DFT results

the aqueous cleavage of the Si-O bond of Si(OH)3-OH by water (helped by NH4⁺) (associative pathway, 3 additional explicit waters, etchant concentration 1 mol/L) was studied in LC-ωPBE-D3(BJ)/SMD//B3LYP-D4 (remark: this method missed its lab check), where its free energy of activation ΔG_act (25 °C, max. rise from reactants or any prior minimum) equals 89.4 kJ mol⁻¹ and its common logarithm of the transition-state theory (TST) rate per bond per second in 1 molar etchant at 25 °C equals -2.9.